DFT results

hydroxylated α-Al2O3(0001), with 15.3 bridging OH per nm², reaction O-H* + Ga2Cl6 → O-Ga2Cl5* + HCl (first ligand exchange), 1.37 nm² cell
functional: transition-state theory on HSE06-D3(BJ)//r2SCAN+rVV10
remark: r2SCAN+rVV10 missed its lab check on barriers; a barrierless path may exist; a higher saddle may lie on the way; the products lie above the transition state
log10 k_ads→TS (k in s⁻¹) at 100 °C: -1.5
log10 k_ads→TS (k in s⁻¹) at 200 °C: 1.6
log10 k_ads→TS (k in s⁻¹) at 300 °C: 3.7
log10 k_ads→TS (k in s⁻¹) at 400 °C: 5.1

CoSi2 (cobalt disilicide) (No. 225), Hf dopant on a Si site (Hf_{Si})
functional: optB86b-vdW on r2SCAN geometries
remark: not checked against measurements
heat of solution of hafnium (references: bulk Hf and bulk Si): 0.51 eV